crystal; space group; functional; remark; result; measured
B1 VC; -; SevenNet-l3i5 (machine-learned potential); -; "GH 151.2 GPa; Young's modulus (Voigt–Reuss–Hill average) 389.4 GPa; C11 669.5 GPa; C12 124.3 GPa; C44 99.62 GPa; Poisson's ratio νH in the Hill approximation 0.288"; shear modulus 157 GPa (298 K), Young's modulus 431 GPa (cubic face-centered), Poisson's ratio 0.22 (298 K)
zinc-blende ScN; -; r2SCAN+rVV10; -; "GH 46.62 GPa; Young's modulus (Voigt–Reuss–Hill average) 126.8 GPa; ΔE relative to the B1 phase 380.9 meV/atom; Poisson's ratio νH in the Hill approximation 0.360; longitudinal wave speed cL in a polycrystal 7.941 km/s"; -
SnGe; No. 194; GFN1-xTB (tight binding); doubtful: it relaxed to a cell whose proportions differ from the given one's by over 8%; "GH 33.97 GPa; Young's modulus (Voigt–Reuss–Hill average) 91.43 GPa; relative energy E_rel (reference: P3m1 structure) -199.0 meV/atom; Poisson's ratio νH in the Hill approximation 0.346; longitudinal wave speed cL in a polycrystal 4.413 km/s; S-wave velocity of the polycrystalline material 2.143 km/s"; -
ScBiTi₂O₆; No. 146; MACE-MPA-0 (machine-learned potential); -; "GH 42.73 GPa; Young's modulus (Voigt–Reuss–Hill average) 117.5 GPa; C11 224.0 GPa; C12 133.8 GPa; C13 127.7 GPa; C33 188.1 GPa"; -